DFT results

Compound & System & Theory & Remark & Result \\
\hline
clean (110) surface of tungsten & reaction [C4H9S]* + WF6 → F* + [C4H9S]WF5* at a full inhibitor layer of butanethiol (bound by BuSH → C4H9S* + ½ H2; 6.1 per nm²), A = 1.48 nm² per cell & optB88-vdW//r2SCAN+rVV10 & not checked against measurements; a higher saddle may lie on the way; an inhibitor lifts off the surface, over an unknown barrier; includes a rearrangement of the surface; the top may be a constrained point on the way into the layer & ETS relative to the separated reactants 0.92 eV \\
amorphous MoO3 with 4.1 OH per nm² (a model of molybdenum's native oxide) & reaction Ru(EtCp)2 → C14H17Ru* + H* (by C-H scission; Ru(EtCp)2 = bis(ethylcyclopentadienyl)ruthenium) at a full inhibitor layer of pyridine (bound by pyridine → C5H4N* + H*; 2.0 per nm²), 1.46 nm² cell & HSE06-D3(BJ)//r2SCAN+rVV10 & not checked against measurements; a higher saddle may lie on the way; a structure isn't fully relaxed; from a constrained structure, not a true saddle; its electronic state is in doubt; one patch of a glass that a learned potential made & ETS relative to the separated reactants 2.64 eV; barrier height measured from the adsorbed state 3.53 eV; TS energy on the inhibited surface relative to that on the uninhibited surface, each at its best site 2.65 eV \\
bare Ru(0001) & reaction Ru(tmm)(CO)3 → Ru(tmm)(CO)2* + CO* (Ru(tmm)(CO)3 = tricarbonyl(trimethylenemethane)ruthenium) at a full inhibitor layer of imidazole (bound by imidazole → C3H3N2* + ½ H2; 4.4 per nm²), 1.57 nm² cell & rev-vdW-DF2//r2SCAN+rVV10 & not checked against measurements; a spectator ligand has slipped on or left its metal; the inhibitors move aside, over an unknown barrier & ETS relative to the separated reactants 1.97 eV; barrier height measured from the adsorbed state 2.55 eV; TS energy on the inhibited surface relative to that on the uninhibited surface, each at its best site 5.31 eV \\
native oxide of Co metal (wurtzite CoO(0001) model, 5.7 bridging OH groups per nm²) & reaction MoO2Cl2 → MoO2Cl* + Cl* at a full inhibitor layer of aniline (bound by aniline + OH* → C6H6N* + H2O; 3.6 per nm²), A = 1.40 nm² per cell & HSE06-D3(BJ)//r2SCAN+rVV10 & not checked against measurements; a higher saddle may lie on the way; from a constrained structure, not a true saddle & ETS relative to the separated reactants -2.08 eV; barrier height measured from the adsorbed state -0.15 eV; TS energy on the inhibited surface relative to that on the uninhibited surface, each at its best site 0.49 eV \\
amorphous HfO₂ with 6.7 OH/nm² & reaction O-H* + Hf(NMe2)4 → O-Hf(NMe2)3* + HNMe2 (Hf(NMe2)4 = tetrakis(dimethylamido)hafnium) at a full inhibitor layer of octylphosphonic acid (bound by OctPO3H2 + OH* → PC8H17O3* + H* + H2O; 5.0 per nm²), less one molecule per cell,, A = 1.19 nm² per cell & optB88-vdW//r2SCAN+rVV10 & not checked against measurements; from a constrained structure, not a true saddle; one patch of a glass that a learned potential made; the reference layer relaxed to a lower form & ETS relative to the separated reactants 4.69 eV; barrier height measured from the adsorbed state 5.75 eV; TS energy on the inhibited surface relative to that on the uninhibited surface, each at its best site 6.71 eV \\
disordered RuO2 layer on Ru(0001), with 3.8 OH per nm² (a model of ruthenium's native oxide) & reaction Mo(NtBu)2(NMe2)2 → Mo(NtBu)2(NMe2)* + NMe2* (Mo(NtBu)2(NMe2)2 = bis(tert-butylimido)bis(dimethylamido)molybdenum), 1.57 nm² cell & rev-vdW-DF2//r2SCAN+rVV10 & r2SCAN+rVV10 missed its lab check on barriers; its electronic state is in doubt; one patch of a glass that a learned potential made & ETS relative to the separated reactants -0.84 eV \\
bare Cu(110) & reaction HfCl4 → HfCl3* + Cl* at a full inhibitor layer of aniline (bound by aniline → C6H6N* + ½ H2; 3.7 per nm²), 1.08 nm² cell & r2SCAN+rVV10 & not checked against measurements; from a constrained structure, not a true saddle; the inhibitors move aside, over an unknown barrier & ETS relative to the separated reactants 0.12 eV; barrier height measured from the adsorbed state 0.81 eV; TS energy on the inhibited surface relative to that on the uninhibited surface, each at its best site 2.04 eV \\
bare Mo(110) & reaction C2F3O* + H2 → C2HF3O + H* at a full inhibitor layer of CF3COOH (bound by CF3COOH → C2OF3* + O* + ½ H2; 3.9 per nm²), 1.54 nm² cell & RPBE//r2SCAN+rVV10 & r2SCAN+rVV10 missed its lab check on layers' densities and losses; a lower path may exist & ETS relative to the separated reactants 0.57 eV; max ΔE‡ from a minimum on the path 0.08 eV \\